## strontium bismuth oxide SrBi2O4 (space group #166)
rVV10 results
V/N: 19.8 A^3/atom

## intermetallic LaZrPd6 (space group #123), neutral antisite Pd on the Zr sublattice, 32-atom cell
v2-sregTM results
electronic density of states near the Fermi level (within about 0.4 eV): 0.464 states/eV per atom

## Ag3GaAl2 (space group Pmmn), (010) surface, 8.7 Å film
LDA results
electronic density of states near the Fermi level (within about 0.2 eV): 0.287 states/eV per atom

## Cd7Se3Te4 (space group #160), Sb dopant on a Se site (site 1 of 3), 1 in 9
r²SCAN results
remark: doubtful: the moment doesn't fit the electron count, so bands are partly filled on this k-mesh
total magnetic moment per cell: 0.556 μ_B
maximum local spin moment: 0.124 μ_B